Q: What does DFT-PBEsol give for F on the O site (3-fold site) in grattarolaite (Fe3PO7) (14.3% F) (remark: not the ground state)?
A: The lattice constant c is 7.147 Å, the average distance from the impurity site to the 3 nearest atoms is 2.087 Å and the atomic volume change ΔΩ/Ω0 is -4.393 %.

Task: estimate the rev-vdW-DF2 result for Sn2GeSSe5 (space group Cm, monoclinic).
Answer: polycrystalline shear modulus in the Voigt-Reuss-Hill approximation 18.55 GPa, Hill Young's modulus EH 46.99 GPa, maximum zone-centre phonon frequency ω_max of the modelled cell 285.9 1/cm, formation energy referenced to the P31m phases of Sn3SSe5 and Ge3SSe5 11.38 meV per atom and polycrystalline Poisson's ratio ν (Hill average) 0.267

Q: What does DFT-HSE06 give for a (001)-cut slab of Nb (about 14 Å thick, with Ta for the outermost Nb)?
A: The work function Φ is 4.98 eV.

Task: estimate the rMS-RPBEl result for the (110) surface of In2SnBr2I2 (space group C2/m, monoclinic) (12.4 Å film) (remark: doubtful: it includes the strain energy of another functional's geometry).
Answer: E_surf 0.02 J/m²

Task: estimate the DFT-HSE06 result for Sn substituting for Al in PtZn2Al (space group P63/mmc) (1 in 8).
Answer: density of electronic states g(E) within roughly 0.4 eV on either side of the Fermi level 0.183 states/eV per atom

Q: What does DFT-PBEsol give for the (100) surface of UCu2Ge2 (space group I4/mmm, tetragonal) (7.9 Å film)?
A: The work function Φ is 4.09 eV.

Task: estimate the vdW-DF-C09 result for the (100) surface of TiMnO4 (space group I-4m2) (5.6 Å film).
Answer: largest atomic spin magnetic moment 2.604 Bohr magnetons

Task: estimate the DFT-HSE06 result for Cl substituting for Br (5-fold site) in Na2FeBr4 (space group Cmmm) (12.5% Cl).
Answer: cell spin magnetic moment 8 Bohr magnetons and largest atomic spin magnetic moment 3.718 Bohr magnetons

Task: estimate the DFT-r2SCAN result for the (110) surface of Y4ZnAl3 (space group P4/mmm) (10.0 Å film).
Answer: work function Φ 3.38 eV

Q: What does DFT-PBEsol give for Zn8CdSe9 (space group P1) (far pair)?
A: The energy of the pair relative to the two isolated defects is -0.013 eV.

Q: What does rVV10 give for PdTaF6 (space group C2/m, monoclinic)?
A: The enthalpy of formation is -2.60 eV per atom.

Q: What does PET-OMat-S (machine-learned potential) give for a neutral In vacancy (site 1 of 7) in In7As6Sb (space group P1, triclinic) (28-atom cell, from the pure elements)?
A: The E_form is 2.77 eV.

Task: estimate the r²SCAN+D3(BJ)-ATM result for the (001) surface of SrPO3F (space group P2_1/c, monoclinic) (6.9 Å film).
Answer: valence band maximum below the vacuum level 7.21 eV

Q: What does DFT-r2SCAN give for BaCu3O4 (space group Cmmm, orthorhombic) (remark: doubtful)?
A: The magnetic moment is 0.12 μB/atom.

Task: estimate the optB88-vdW result for a neutral In vacancy in In2GaP2As (space group P-3m1, trigonal) (24-atom cell, from the pure elements) (remark: doubtful: it includes the strain energy of another functional's geometry).
Answer: E_form 1.27 eV

Task: estimate the HISS result for the (100) surface of YPd2Zn4 (space group P4_2/mnm, tetragonal) (11.0 Å film).
Answer: calculated band gap 0.00 eV

Task: estimate the HISS result for MgBiS2Br (space group C2/m, monoclinic).
Answer: conduction-band effective mass 0.42 m_0

Task: estimate the DFT-PBEsol result for Ta on the Lu site in pyrochlore Lu2Sn2O7 (1 in 8).
Answer: lattice parameter a 10.27 Å, average distance from the impurity site to the 8 nearest atoms 2.255 Å and atomic volume change ΔΩ/Ω0 -0.552 %

Task: estimate the DFT (LDA) result for the (001) surface of NaCl-type ScAs (8.1 Å film) (remark: doubtful: it includes the strain energy of another functional's geometry).
Answer: E_surf 0.92 J/m²

Task: estimate the mBEEF result for MnIrPt2 (space group P4/mmm, tetragonal).
Answer: density of electronic states g(E) within roughly 0.4 eV on either side of the Fermi level 0.742 states/eV per atom and largest atomic spin magnetic moment 3.860 Bohr magnetons

Q: What does DFT (LDA) give for Ni6Zn2N (space group P4/mmm)?
A: The density of electronic states g(E) within roughly 0.4 eV on either side of the Fermi level is 0.773 states/eV per atom.

Task: estimate the DFT-PBEsol result for P on the Te site (site 1 of 3) in La2SbTe3 (space group P4/nmm, tetragonal) (8.33% P).
Answer: density of electronic states g(E) within roughly 0.4 eV on either side of the Fermi level 0.282 states/eV per atom

Q: What does DFT-PBEsol give for the (110) surface of Sc4ZrAg5 (space group P4/mmm) (9.5 Å film)?
A: The E_surf is 1.29 J/m².

Q: What does r²SCAN+SOC give for BaCu2Al (space group P6_3/mmc, hexagonal)?
A: The enthalpy of formation is -0.23 eV per atom.

Task: estimate the DFT-r2SCAN result for Au on the Ni site (site 2 of 4) in IrNi2CuAl4 (space group Pmm2, orthorhombic) (25% Au).
Answer: lattice parameter a 2.963 Å, unit-cell parameter b 5.900 Å, lattice constant c 11.89 Å, average distance from the impurity site to the 8 nearest atoms 2.645 Å and atomic volume change ΔΩ/Ω0 4.208 %

Task: estimate the r²SCAN-L result for TaNbVW (space group F-43m, cubic).
Answer: density of electronic states g(E) within roughly 0.2 eV on either side of the Fermi level 1.296 states/eV per atom and average vF 4.878 10⁵ m/s

Task: estimate the DFT-r2SCAN result for Sn substituting for Ga in ReGaSi (space group P4/nmm) (1 in 16).
Answer: lattice parameter a 3.200 Å, lattice constant c 8.054 Å, average distance from the impurity site to the 14 nearest atoms 2.884 Å and atomic volume change ΔΩ/Ω0 1.045 %

Q: What does DFT-r2SCAN give for SrPdSb (space group I4_1md, tetragonal)?
A: The mean atomic volume is 27.2 Å3/atom.

Q: What does DFT-HSE06 give for LaAu (space group Pnma)?
A: The calculated band gap is 0.00 eV.

Task: estimate the PET-OMat-S (machine-learned potential) result for the (10-10) surface of TbPt2In (space group P6_3/mmc, hexagonal) (3.9 Å film).
Answer: E_surf 1.50 J/m²

Task: estimate the DFT-PBEsol result for the (001) surface of Rb (space group I4/mmm, tetragonal) (21.3 Å film).
Answer: density of electronic states g(E) within roughly 0.2 eV on either side of the Fermi level 0.972 states/eV per atom

Q: What does DFT-HSE06 give for the (100) surface of Fe2Co2Ni (space group I4mm, tetragonal) (7.4 Å film) (remark: doubtful: it includes the strain energy of another functional's geometry)?
A: The E_surf is 2.16 J/m².